Computed values

Ge$_{2}$Pt in Fm$\bar{3}$m | HSE06 | lowest ω$_{opt}$(Γ) (< 0 if imaginary): 167.3 1/cm
AlPSe$_{3}$Te in P1 | r2SCAN | lowest ω$_{opt}$(Γ) (< 0 if imaginary): 50.36 1/cm | mean electronic dielectric constant ε$_{∞}$: 6.501 | directionally averaged long-wavelength refractive index: 2.550
Br$_{5}$Na$_{2}$STa in I4mm | r2SCAN | lowest ω$_{opt}$(Γ) (< 0 if imaginary): -56.00 1/cm | mean electronic dielectric constant ε$_{∞}$: 3.448 | directionally averaged long-wavelength refractive index: 1.857
TaW$_{5}$ in Cmmm, at 6 GPa | PBEsol | lowest ω$_{opt}$(Γ) (< 0 if imaginary): 152.3 1/cm
OSSc$_{2}$ in R$\bar{3}$m | SevenNet-l3i5 (machine-learned potential) | lowest ω$_{opt}$(Γ) (< 0 if imaginary): 175.2 1/cm
CsLaTe$_{2}$ in P6$_{3}$/mmc | PET-MAD-S 1.6 (machine-learned potential) | lowest ω$_{opt}$(Γ) (< 0 if imaginary): 26.41 1/cm | isotropic average of the lattice thermal conductivity tensor at 300 K: 1.421 W m⁻¹ K⁻¹ | κ$_{L}$ perpendicular to c at 300 K: 1.596 W m⁻¹ K⁻¹ | c-axis lattice thermal conductivity at 300 K: 1.071 W m⁻¹ K⁻¹ | average lattice thermal conductivity of the isotopically pure crystal at 300 K: 1.427 W m⁻¹ K⁻¹
AgAuCu$_{2}$ in P2/m | PBEsol | lowest ω$_{opt}$(Γ) (< 0 if imaginary): 35.75 1/cm
CdFr$_{2}$H$_{4}$ in I4/mmm, +1.8% shear strain between [001] and [110] | PET-MAD-S 1.6+D3(BJ) (machine-learned potential) (remark: doubtful: it relaxed to a cell whose proportions differ from the given one's by over 8%) | lowest ω$_{opt}$(Γ) (< 0 if imaginary): -62.90 1/cm
AlBCu$_{2}$Se$_{4}$ in I$\bar{4}$ | r2SCAN | lowest ω$_{opt}$(Γ) (< 0 if imaginary): 69.25 1/cm | isotropic average of the lattice thermal conductivity tensor at 300 K: 5.035 W m⁻¹ K⁻¹ | κ$_{L}$ perpendicular to c at 300 K: 4.776 W m⁻¹ K⁻¹ | c-axis lattice thermal conductivity at 300 K: 5.551 W m⁻¹ K⁻¹ | average lattice thermal conductivity of the isotopically pure crystal at 300 K: 5.118 W m⁻¹ K⁻¹
Be$_{3}$HgS$_{2}$Se$_{2}$ in Pmm2, +1.6% biaxial strain in the (001) plane | r2SCAN | lowest ω$_{opt}$(Γ) (< 0 if imaginary): 31.52 1/cm | mean electronic dielectric constant ε$_{∞}$: 6.236 | directionally averaged long-wavelength refractive index: 2.497
WC-type TaC in P-6m2, +3.38% shear strain between [11-20] and [1-100] | r2SCAN | lowest ω$_{opt}$(Γ) (< 0 if imaginary): 485.6 1/cm
GePtO4 in I41md | SevenNet-l3i5 (machine-learned potential) | lowest ω$_{opt}$(Γ) (< 0 if imaginary): 51.06 1/cm
In$_{2}$SSnTe$_{2}$ in P3m1 | HISS | lowest ω$_{opt}$(Γ) (< 0 if imaginary): 31.89 1/cm
PbSc$_{3}$ in P6$_{3}$/mmc | HSE06 | lowest ω$_{opt}$(Γ) (< 0 if imaginary): 78.48 1/cm
CoW$_{2}$ in Cmmm | r2SCAN | lowest ω$_{opt}$(Γ) (< 0 if imaginary): 95.18 1/cm
B$_{2}$FeMn in Amm2, +4.5% biaxial strain in the (001) plane, other dimensions held | r2SCAN | lowest ω$_{opt}$(Γ) (< 0 if imaginary): 174.9 1/cm
Ag$_{4}$STe$_{3}$Zr in Cm | PBEsol | lowest ω$_{opt}$(Γ) (< 0 if imaginary): 36.10 1/cm
FeNi$_{2}$Pt in P4/mmm | r2SCAN | lowest ω$_{opt}$(Γ) (< 0 if imaginary): 147.5 1/cm
AgBr$_{3}$ in R$\bar{3}$m | GFN1-xTB (tight binding) | lowest ω$_{opt}$(Γ) (< 0 if imaginary): 60.17 1/cm
AsAtS in P2$_{1}$/m | r2SCAN | lowest ω$_{opt}$(Γ) (< 0 if imaginary): -63.32 1/cm | mean electronic dielectric constant ε$_{∞}$: 10.60 | directionally averaged long-wavelength refractive index: 3.256
ordered Ga$_{0.8}$Al$_{0.2}$As in I$\bar{4}$ | GFN1-xTB (tight binding) | lowest ω$_{opt}$(Γ) (< 0 if imaginary): 72.74 1/cm
YCo3B2 in P6/mmm, at 5 GPa | PBEsol | lowest ω$_{opt}$(Γ) (< 0 if imaginary): 169.8 1/cm
FeNi3 in I4/mmm | PBEsol | lowest ω$_{opt}$(Γ) (< 0 if imaginary): 214.0 1/cm
C$_{4}$Ti$_{3}$V in I4/mmm | PBEsol | lowest ω$_{opt}$(Γ) (< 0 if imaginary): 271.1 1/cm | e-ph resistivity at 300 K (I ∥ ab): 27.82 μΩ·cm | phonon-limited resistivity along the c axis at 300 K: 22.48 μΩ·cm | EPC constant λ: 0.468 | average distance an electron travels between collisions at 300 K: 5.448 nm
KGaPH in P3m1 | r2SCAN+D4 | lowest ω$_{opt}$(Γ) (< 0 if imaginary): 114.6 1/cm | mean electronic dielectric constant ε$_{∞}$: 5.870 | directionally averaged long-wavelength refractive index: 2.423 | birefringence n$_{∥}$ − n$_{⊥}$ relative to the optic axis: -0.525
NaCl-type GaTe, +4.5% shear strain between [001] and [110] | HSE06 | lowest ω$_{opt}$(Γ) (< 0 if imaginary): 65.68 1/cm
ZrIn3 in I4/mmm | HSEsol | lowest ω$_{opt}$(Γ) (< 0 if imaginary): 82.10 1/cm
wurtz-stannite CdCu$_{2}$Se$_{4}$Si, +2% uniaxial strain along [100], other dimensions held | r2SCAN | lowest ω$_{opt}$(Γ) (< 0 if imaginary): 41.57 1/cm
Ba$_{3}$O$_{6}$Sc$_{2}$ in I4/mmm | PET-MAD-S 1.6 (machine-learned potential) | lowest ω$_{opt}$(Γ) (< 0 if imaginary): 71.28 1/cm | isotropic average of the lattice thermal conductivity tensor at 300 K: 4.319 W m⁻¹ K⁻¹ | κ$_{L}$ perpendicular to c at 300 K: 5.139 W m⁻¹ K⁻¹ | c-axis lattice thermal conductivity at 300 K: 2.679 W m⁻¹ K⁻¹ | average lattice thermal conductivity of the isotopically pure crystal at 300 K: 4.328 W m⁻¹ K⁻¹
ordered Hg$_{0.2}$Zn$_{0.8}$S$_{0.2}$Se$_{0.8}$ in I$\bar{4}$m2 | Stillinger-Weber (force field) | lowest ω$_{opt}$(Γ) (< 0 if imaginary): 47.46 1/cm
AgS$_{2}$Tl in P$\bar{4}$m2 | r2SCAN | lowest ω$_{opt}$(Γ) (< 0 if imaginary): 31.40 1/cm
Cd$_{2}$Ni$_{3}$Si in R$\bar{3}$m | PET-OMat-S (machine-learned potential) | lowest ω$_{opt}$(Γ) (< 0 if imaginary): 98.62 1/cm